With r2SCAN0, we obtain for ScSnGeSbSe5 in P3m1, trigonal (under biaxial strain of -2% in the (0001) plane) a calculated smallest direct gap of 1.591 eV.